| compound | system | method | remark | activation energy from the adsorbed reactant [eV] |
|---|---|---|---|---|
| splitting of BHOC(CH₃)(CHC(CH₃)(O))* on Rh(100) into co-product adsorbates acetylacetonate (acac*) and BH* | acac: acetylacetonate | rev-vdW-DF2 | this method missed its lab check; a bond is so stretched that an adsorbate may be little more than its pieces; a lower path, on which other bonds change too, may exist; the barrier may be far too high, as the path may not begin at the reactant's lowest pose; further bonds break past the saddle | 0.91 |
| reaction Ru(EtCp)2* → Ru(EtCp)* + (EtCp)* on Ru(10-15) precovered with 1.2 (EtCp) per nm² | periodic surface cell of 1.69 square nanometres | r²SCAN+rVV10//rev-vdW-DF2 | the same calculation in rev-vdW-DF2 missed its lab check on clean surfaces' barriers; an adsorbate's ring lies on the surface, and has nearly left its metal; an adsorbed state may be short-lived; the barrier may be far too high, as the path may not begin at the reactant's lowest pose | 0.37 |